gaseous Mo(CO)5(SMe2)⁺, doublet, cation of: pentacarbonyl(dimethyl sulfide)molybdenum; ωB97X-D3(BJ); shortest Mo-C distance (center to ligand): 2.082 Å; longest Mo-C distance (center to ligand): 2.120 Å; Mo-S distance: 2.467 Å; smallest C-Mo-C angle: 86 degrees; largest C-Mo-C angle: 179 degrees; smallest C-Mo-S angle: 89 degrees